DFT-r2SCAN gives FeAl4 (C2/c) a crystal density of 3.20 g/cm³.

DFT-r2SCAN predicts that Fe4Ga (I4/m) (remark: elastically unstable) has a crystal density of 7.98 g/cm³.

DFT-r2SCAN predicts that ZnMnScS₄ (Imma) (remark: elastically unstable) has a crystal density of 3.56 g/cm³.

DFT-r2SCAN predicts that ScNbGa (P4/nmm) (remark: elastically unstable) has a crystal density of 5.93 g/cm³.

DFT-r2SCAN predicts that RbSr(BH₄)₃ (Pna2₁) has a crystal density of 1.89 g/cm³.

DFT-r2SCAN gives La₂CuAu₃Si₄ (P-4m2) a crystal density of 9.06 g/cm³.

r2SCAN+U predicts that SnWF₅ (C2/c) has a crystal density of 6.23 g/cm³.

DFT-r2SCAN gives Bi₂InS₄ (Pbam) a crystal density of 6.34 g/cm³.

r2SCAN+U gives ZnAl₂VO₆ (C2/c) a crystal density of 4.07 g/cm³.

DFT-r2SCAN predicts that CrFe₂Rh₂ (C2/c) has a crystal density of 9.30 g/cm³.

DFT-r2SCAN gives LaO(NO3) (Pmmn) a crystal density of 4.65 g/cm³.

DFT-r2SCAN predicts that YBiO₃ (C2/m) has a crystal density of 7.09 g/cm³.

DFT-r2SCAN gives SrSeF₆ (R-3m) a crystal density of 4.32 g/cm³.

r2SCAN+rVV10 gives Sb₃Te₂ (R-3m) (remark: elastically unstable) a crystal density of 6.60 g/cm³.

DFT-r2SCAN predicts that GeS (P2₁2₁2₁) (remark: elastically unstable) has a crystal density of 3.75 g/cm³. Experiment gives GeS (amorphous) a density of 3.31 g/cm³ (red-brown form, specific gravity).

DFT-r2SCAN predicts that Ti₃TaC₂ (R-3m) has a crystal density of 7.22 g/cm³.

DFT-r2SCAN predicts that LuCuSb₂ (P4/nmm) has a crystal density of 9.10 g/cm³.

r2SCAN+rVV10 predicts that GaSbS (Cmc2₁) (remark: elastically unstable) has a crystal density of 4.87 g/cm³.

DFT-r2SCAN predicts that ScRh₆P₄ (P-6) (remark: elastically unstable) has a crystal density of 8.48 g/cm³.

DFT-r2SCAN predicts that CuGaHfSe3 (Cmcm) has a crystal density of 6.92 g/cm³.

r2SCAN+U gives La₃CrTi₃O₁₂ (P1) a crystal density of 5.71 g/cm³.

DFT-r2SCAN predicts that Ni3InAs (Pbcm) has a crystal density of 8.88 g/cm³.

DFT-r2SCAN gives Y₄FeIn (C2/c) a crystal density of 5.24 g/cm³.

r2SCAN+U predicts that Sr₃Mn₂IrO₉ (P-3m1) has a crystal density of 6.54 g/cm³.